Calculated properties

According to PBEsol on r²SCAN geometries, Zn diffusion by exchange with a vacancy in titanium nitride (Ti2N) (space group P4_2/mnm) (Ti-site substitutional–vacancy pair, vacancy also on the Ti site) (remark: not checked against measurements; activation energies built on it missed their lab check) has an energy barrier for migration parallel to [001] of 2.23 eV and an upper bound on the 3D migration barrier of 2.23 eV.

At the PBEsol on r²SCAN geometries level, Ti migration by the interstitial mechanism in TaN (space group P-62m) (remark: not checked against measurements) shows an energy barrier for migration parallel to [001] of 1.12 eV and a 3D migration barrier of 1.23 eV.

According to DFT (r2SCAN), interstitial Na diffusion in molybdenum carbide (Mo2C) (space group Pbcn) (axes a < c < b) (remark: not checked against measurements) has an energy barrier for migration parallel to [001] of 0.80 eV, a 3D migration barrier of 2.19 eV and a dissolution energy of Na at the rate-limiting saddle point (reference: bulk sodium) of 7.24 eV.

At the DFT-PBEsol level, diffusion of the interstitial O along the (103)[010] symmetric tilt grain boundary in C11b MoSi2 (remark: not checked against measurements) shows a barrier height for diffusive migration along [010] of 0.57 eV, a barrier height for diffusive migration along [-301] of 1.77 eV, a lowest-direction migration energy relative to bulk of -0.30 eV and a migration barrier in the easiest direction minus the bulk's, plus the segregation energy of -1.39 eV.